marcasite-type ruthenium diarsenide (010) (Pnnm, #58), 6.2 Å film by PET-OMat-S (machine-learned potential) -> surface energy per unit area 1.17 J/m2
Sr2NiWO6 (I4/m), (100) surface, 8.4 Å film by PBE (remark: not the ground state) -> surface energy per unit area 0.99 J/m2
TaNbAsP (Pc), (010) surface, 4.8 Å film by BLYP (remark: doubtful: it includes the strain energy of another functional's geometry) -> surface energy per unit area 1.07 J/m2
CoRu (Cmcm), (001) surface, 11.7 Å film by LDA (remark: doubtful: it includes the strain energy of another functional's geometry) -> surface energy per unit area 3.55 J/m2
Sn8CuAu (100) (C222, #21), 13.3 Å film by PBE -> surface energy per unit area 0.51 J/m2
Al2NP (11-20) (P3m1, #156), 6.9 Å film by LAK (remark: doubtful: it includes the strain energy of another functional's geometry) -> surface energy per unit area 0.43 J/m2
α-titanium (0001), 9.2 Å film by PBE (remark: doubtful: it includes the strain energy of another functional's geometry) -> surface energy per unit area 2.00 J/m2 [measured: Ti (P63/mmc): mean surface energy 1.7 J/m²]
silver sulphide (100) (Cmcm, #63), 9.3 Å film by PBEsol -> surface energy per unit area 0.32 J/m2
AuPd2 (001) (Cmcm, #63), 7.9 Å film by revPBE (remark: doubtful: it includes the strain energy of another functional's geometry) -> surface energy per unit area 1.21 J/m2
lithium calcium silicate (100) (I-42m, #121), 7.6 Å film by PBEsol -> surface energy per unit area 1.11 J/m2
rutile-type zirconium dioxide (100), 7.4 Å film by MACE-MPA-0+D3(BJ) (machine-learned potential) -> surface energy per unit area 1.34 J/m2 [measured: ZrO2 (monoclinic, P21/c): mean surface energy 2.9 J/m² (surface enthalpy, hydrated surface, averaged over facets, calorimetry on nanoparticles)]
ScZnInO4 (R3m), (11-20) surface, 5.1 Å film by PBE (remark: doubtful: it includes the strain energy of another functional's geometry) -> surface energy per unit area 1.19 J/m2